We ran r2SCAN ΔSCF on r2SCAN+rVV10 geometries on a Si atom (in a molecule with no bond to the surface; bonded to O and 3 C) of intact adsorbed SiMe3(OEt) on Ru(0001), with a quarter layer of O in hcp hollows (2×2) (coverage 0.99 per nm²) (remark: not checked against measurements) and found that its initial-state part of the Si 2p3/2 shift (relative to Si bonded to O and 3 C in gaseous SiMe3(OEt), after adding the adsorbate-free surface's work function) is 1.44 eV.